With PBEsol, we obtain for BeOsSi (space group I4mm) a hole mass (harmonic mean over directions) of 0.310 m_e, a shear modulus (Hill average) of 202.2 GPa, a Young's modulus (Hill average) of 480.8 GPa, an elastic constant C11 of 483.9 GPa and an elastic constant C12 of 139.8 GPa.